Calculated properties

Crystal; Symmetry; Case; Theory; Remark; Result
W (110), bare; -; "MoO2Cl2 adsorbed on a full inhibitor layer of 3-hexyne (bound by hexyne → C6H9* + ½ H2; 3.4 per nm²), less one molecule per cell,, surface cell area 1.48 nm²"; r2SCAN+rVV10; -; "shortest molybdenum–tungsten distance, from the molecule to the surface 2.57 Å; shortest oxygen–tungsten distance, from the molecule to the surface 1.95 Å; precursor Mo height relative to the top of the undisturbed layer (highest heavy atom) -2.0 Å; net QTAIM (Bader) charge of the adsorbed species -1.96 e"
reaction Mo(Cp)* → Mo* + (Cp)* on Si-terminated tetragonal MoSi2(112); -; -; RPBE//rev-vdW-DF2; "this method puts whole depositions too far uphill; the surface itself rearranges"; reaction energy with each species adsorbed separately 2.31 eV
Zr solute at the Σ13 (320)/[001] symmetrical tilt grain boundary of fcc Cu; -; solute coverage of one atom per 0.69 nm²; DFT (r2SCAN); this method missed its lab check; minimum segregation energy over all sites, relative to a substitutional site in bulk Cu (negative if bound) -1.29 eV
B2 BeNi; -; -; RPBE; "not checked against measurements; the lattice has imaginary phonons at 295 K in one or more functionals"; "spin-summed Fermi surface area 41.8 Å⁻²; Fermi velocity averaged over the Fermi surface 5.99 ×10⁵ m/s; Fermi-level DOS per atom 0.705 states/(eV atom)"
bare TiN(100); -; full inhibitor layer of hexanethiol (bound by HexSH → C6H13S* + ½ H2), 1.78 nm² cell, 5.6 molecules per nm²; optB88-vdW//r2SCAN+rVV10; r2SCAN+rVV10 missed its lab check on layers' densities and losses; "average reaction energy per molecule -1.77 eV; reaction energy for re-adsorption of the most weakly bound molecule -1.83 eV"
a-InZnO (In:Zn = 5:1); -; "H atom (neighbours Zn at 1.75 Å (which has 4 O), In at 2.10 Å (4 O); nearest O at 2.29 and 2.43 Å) at interstitial H (charge 0; as H on metal; nearest metals Zn at 1.7 Å, In at 2.1 Å, In at 3.0 Å, In at 3.1 Å and In at 3.2 Å)"; DFT (r2SCAN); "a learned potential made the glass; the structure isn't a minimum in HSE06; this form is never the stable one in HSE06"; "A_iso(¹H) 635 MHz; smallest-magnitude eigenvalue of the ¹H hyperfine matrix 634 MHz; principal value of A(¹H) with the second-largest magnitude 635 MHz; principal hyperfine parameter A_ii of ¹H (largest in magnitude) 636 MHz"
calcium and hafnium co-doped AlN, hexagonal BN-like polymorph with planarity enforced, 4.17% and 4.17% of cation sites respectively; -; fully relaxed, single Al₄₄Ca₂Hf₂N₄₈ SQS; r2SCAN+rVV10; -; "mean net Bader charge of Al 2.52 e; mean net Bader charge of Ca 1.38 e; mean net Bader charge of Hf 2.36 e; mean net Bader charge of N -2.47 e"
amorphous InGaZnO_x (In/Ga/Zn molar ratio 3/1/2); -; O atom (bonded to 2 In, 1 Ga and 1 Zn at 1.90 to 2.41 Å), non-defective cell, melt-quench realization 1; DFT (r2SCAN); "such values missed their lab check; a learned potential made the glass"; "NQCC C_Q for ¹⁷O 3.54 MHz; quadrupole asymmetry parameter η 0.57"
SiH₂I* → SiHI* + H* on Co/Si-terminated CoSi(100); -; -; RPBE//rev-vdW-DF2; the top lies below the separated reactants or products; forward barrier E_a,fwd, referenced to the adsorbed reactant 0.24 eV
180° domain wall of (100) orientation in HfO₂ in its polar orthorhombic Pca2_1 structure; -; same tetragonal pattern in both domains, half-unit-cell polar-layer offset, 0% strain along a and -1.5% along b, both perpendicular to the polarization; DFT (PBEsol); not checked against measurements; "σ_DW 482.8 mJ/m²; E_b for whole-wall migration by one step, oxygen staying within its cation tetrahedron 9.3 mJ/m²; polarization change across the domain wall, O staying in its cation tetrahedron 113.5 μC/cm²"
amorphous InGaZnO_x (In/Ga/Zn molar ratio 2/2/1); -; "Zn atom (neighbours O at 1.95, 1.97, 1.97 and 2.02 Å; nearest metal Ga at 2.94 Å), non-defective cell, melt-quench realization 7"; r2SCAN ΔSCF; "not checked against measurements; a learned potential made the glass"; ΔE_B(Zn 2p) with respect to the pristine-film Zn average -0.06 eV
perovskite-phase SrTiO₃ with 1 gallium and 1 tantalum co-substituted for titanium in every 8 formula units; -; most favorable arrangement found, cell and ions relaxed, space group R3̄, referred to pseudo-cubic axes a ≤ b ≤ c; DFT-LDA; "the same calculation in r2SCAN+rVV10 missed its lab check; functionals disagree on whether it's polar; omits the quantum motion that keeps real SrTiO3 non-polar"; "frequency of the a-polarised soft phonon 36 cm⁻¹; polar soft-mode frequency ω_SM along b 36 cm⁻¹; polar soft-mode frequency ω_SM along c 36 cm⁻¹; fractional soft-mode contribution to ε_ion along a 0.61; b-axis soft-mode contribution normalized to the b-axis ionic dielectric constant 0.61; relative weight of the soft mode in the phonon part of the permittivity (E ∥ c) 0.61"
2H-WSe₂; -; hydrogen at an interstitial site adjacent to an oxygen-on-selenium substitution (Hᵢ–O_Se), polytype 2H, measured unit-cell dimensions, charge q = -1; DFT (r2SCAN); such values missed their lab check, which had only other elements; "initial-state contribution to the W 4f XPS binding-energy shift from the pristine crystal, averaged over 3 atoms 2.6 Å from the defect centre -0.25 eV; initial-state contribution to the Se 3d XPS binding-energy shift from the pristine crystal, averaged over 6 atoms 3.2 Å from the defect centre -0.35 eV; initial-state contribution to the Se 3d XPS binding-energy shift from the pristine crystal, averaged over 3 atoms 3.5 Å from the defect centre -0.16 eV; Se 3d XPS binding energy shift from the pristine host (initial-state approximation, one atom 3.8 Å away from the defect center) -0.43 eV; W 4f XPS binding energy shift from the pristine host (initial-state approximation, one atom 4.2 Å away from the defect center) -0.23 eV; W 4f XPS binding energy shift from the pristine host (initial-state approximation, one atom 5.4 Å away from the defect center) -0.34 eV"
zinc-blende GaP; F-43m; O on P's site next to Zn on Ga's site, net spin 1 μB at charge -1 and 0 μB at charge -2; DD-r2SCAN + one-dimensional multiphonon theory with HSE06 coupling; "one charge is never the lowest (negative U); the pair isn't bound at some charges; one vibration describes it poorly; from an extrapolated curve; other routes probably dominate; such values missed their lab check badly, and real capture can be far faster"; hole capture cross-section σ_p at room temperature via direct multiphonon emission, defect charge q = -2 before capture 1.3e-19 cm²
reaction SiClCH3* → SiCH3* + Cl* on Si-terminated ZrSi2(021) (axes c < a < b); -; -; rev-vdW-DF2; this method missed its lab check; forward barrier E_a,fwd, referenced to the adsorbed reactant 0.31 eV
gaseous TiCl4(NMe3)⁺; -; doublet, in loosely held pieces, cation of: tetrachloro(trimethylamine)titanium; ωB97X-D3(BJ); -; "Ti Hirshfeld charge 0.43 e; minimum Hirshfeld charge on a single Cl atom -0.10 e; maximum Cl partial atomic charge (Hirshfeld) -0.03 e; unpaired spin population on titanium from Hirshfeld analysis 0.00; spin population (Hirshfeld) of each chlorine atom 0.00"
amorphous InGaZnO4 of low density (5.24 g/cm³); -; In atom (bonded to 5 O at 2.02 to 2.53 Å), defect-free, quenched sample 3; DFT (r2SCAN); "such values missed their lab check, which had only other elements; a learned potential made the glass"; "C_Q (e²qQ/h) of ¹¹⁵In -391 MHz; quadrupole asymmetry parameter η 0.40"
alpha-quartz SiO₂; P3₂21, trigonal; antimony-on-silicon substitution (Sb_Si); r2SCAN with HSE06 band edges; "such peaks were too low in GaN; this method missed its lab check on levels"; PL peak position for radiative hole capture by the -1 charge state 2.60 eV
otherwise H-terminated Si(001)-(2×1) with nonrebonded SB steps; -; reaction Br* + H* → HBr(g) (recombinative desorption) at two neighbouring atoms of a step's edge (Ge-Br and Ge-H), 4.73 nm² supercell; RPBE//r2SCAN+rVV10; "r2SCAN+rVV10 missed its lab check on barriers; a spin crossing wasn't calculated; a state with two lone dangling bonds may have a lower, spin-polarized form; the saddle may be that of another motion"; "E_act 1.82 eV; activation energy of the reverse reaction starting from the adsorbed products -0.06 eV"
CH₂CCH₂(a) → CH₂CCH(a) + H(a) on the Ir(111) facet; -; -; harmonic transition-state theory on r2SCAN+rVV10//rev-vdW-DF2; the same calculation in rev-vdW-DF2 missed its lab check on barriers; "log10 k_f(200 °C) in s⁻¹ 10.0; log10 k_f(300 °C) in s⁻¹ 10.5; log10 k_f(400 °C) in s⁻¹ 10.8; log10 of the reverse reaction rate per site in s⁻¹ at unit coverages and 300 °C 7.8; reactive sticking coefficient at 300 °C (log10) 0.0"
isolated slab with 6 metal-atom layers built from bulk P42/nmc Hf₀.₅Zr₀.₅O₂ in the (101) orientation; -; indexed on a 3.6 × 3.6 × 5.2 Å cell, Hf and Zr in alternate planes, bare, doped with 2 Gd for Hf and 1 O vacancy per 45 Å² cell, dopants in the outermost cation layer; r2SCAN on r2SCAN+rVV10 geometries; "not checked against measurements; the doped film is only metastable"; "dissolution energy of bixbyite Gd₂O₃ with displaced host cations forming monoclinic HfO₂ -0.943 eV per Gd; doping-induced change in the vacuum level difference (dopant-side surface minus opposite surface) -0.14 eV"
the aqueous cleavage of the Si-N bond of SiF3-NHSiH3 (a cluster model of silicon nitride) by F⁻; -; no further explicit waters, etchant at 1 mol/L, associative path; r2SCAN-D4/SMD//B3LYP-D4; "this method missed its lab check; the change with temperature is unreliable; rough, as its top isn't a saddle; with so few waters the separated reactants lie too high, so the etchant seems too reactive; ωB97M-V's Si-N barriers are far below those from measured etch rates"; log10 of the Eyring rate constant per bond (s⁻¹) at 80 °C and 1 M etchant -18.5
tungsten substituting for indium together with added hydrogen near the amorphous HfO₂/amorphous In₃GaZn₂O₈ interface; -; depth in a-In₃GaZn₂O₈ = 1.3 Å, relative to interface 1; hybrid DFT (HSE06); "one site in one model; shallow levels aren't counted; includes a wider rearrangement of the stack; its depth differs with its charge"; most stable charge state over the full E_F range of the a-In₃GaZn₂O₈ bandgap 4 e
aqueous etch step in which HF breaks the Si-O bond of the Ti-silicate cluster Si(OH)₃-OTi(OH)₃; -; extra explicit waters: 3, etchant: 1 M, mechanism: associative; ωB97M-V/SMD//B3LYP-D4; "this method missed its lab check; includes the metal's uptake of water; the metal may hold too few waters; forms with a further bridge, which can be much lower, were left out"; "relative Gibbs energy of the pre-reactive complex (25 °C, separated reactants as zero) 15.2 kJ/mol; Gibbs energy of activation Δ‡G for TS1 measured from the isolated reactants (formation of the Si-F bond, 25 °C) 49.0 kJ/mol; Gibbs free energy of the first intermediate (adduct) relative to the separated reactants at 25 °C 26.5 kJ/mol; Gibbs free energy of the second transition state (H transfer) relative to the separated reactants at 25 °C 44.2 kJ/mol; Gibbs free energy change from the separated reactants to the second intermediate, an adduct, at 25 °C 35.8 kJ/mol; free energy of the third transition state (Si-O bond breaking) with respect to the isolated reactants at 25 °C 40.9 kJ/mol"